When a neutral Hf-on-Ta antisite (site 1 of 2) in HfZr3Ta2N6 in Cm (36-atom cell) is calculated with r²SCAN, the electronic density of states near the Fermi level (within about 0.4 eV) is 0.317 states/eV per atom.

We ran HSE on Cd substituting for Cu (site 1 of 3) in La2AuCu4Sn3 in C222 (1 in 12) and found that its electronic density of states near the Fermi level (within about 0.4 eV) is 0.344 states/eV per atom.

When a Pt-for-Ni substitution (Pt_Ni) (site 3 of 4) in rhombohedral FeNi in No. 160 (6.25% Pt doping) is calculated with r²SCAN, the electronic density of states near the Fermi level (within about 0.4 eV) is 0.857 states/eV per atom, the spin polarization P close to the Fermi level is -66.86 %, the total magnetic moment per cell is 56.28 μB and the maximum local spin moment is 2.945 μB.

We ran r²SCAN on triclinic BiGaS2 in No. 2 (remark: doubtful) and found that its electronic density of states near the Fermi level (within about 0.4 eV) is 0.113 states/eV per atom.

When a neutral Pd-on-W antisite defect (Pd_W) in orthorhombic Pd2W in No. 71 (calculated in a cell of 27 atoms) is calculated with r2SCAN-L, the electronic density of states near the Fermi level (within about 0.4 eV) is 0.659 states/eV per atom.

When Au substituting for Ru in RuFeIrSi in F-43m (12.5% Au) is calculated with GGA-PBEsol, the electronic density of states near the Fermi level (within about 0.4 eV) is 0.782 states/eV per atom, the spin polarization P close to the Fermi level is -53.10 %, the total magnetic moment per cell is 31.64 μB and the maximum local spin moment is 2.966 μB.

We ran GGA-PBEsol on tetragonal BiIn2Mg in No. 123 (remark: doubtful) and found that its electronic density of states near the Fermi level (within about 0.4 eV) is 0.445 states/eV per atom.

We ran r²SCAN on monoclinic Au4Pd3Sc2 in No. 12 and found that its electronic density of states near the Fermi level (within about 0.4 eV) is 0.439 states/eV per atom.